CH₃CH(CH₃)OH(ads) on CO-precovered Mo(110) with a CO areal density of 10.7 × 10^14 cm⁻², supercell area of 1.12 nm²
functional: optB88-vdW//rev-vdW-DF2
remark: the same calculation in rev-vdW-DF2 missed its lab check on clean surfaces
surface binding energy of the adsorbate, E_b (negative if bound): -0.36 eV